Simulation summary

Within PBEsol on r2SCAN+rVV10 geometries, a free-standing (001) slab of polar orthorhombic (Pca21) HfO₂ with 6 cation layers (bulk polarization along c, 1×2 supercell (52 Å²) containing 2 Sm in place of Hf in the central layers and 1 O vacancy, with 2 OH⁻ bound to the positive termination and as many H⁺ to the negative) (remark: not checked against measurements; the doped film is only metastable) is found to have a solution energy (taking up bixbyite Sm2O3 and giving off monoclinic HfO2) of -0.123 eV per Sm.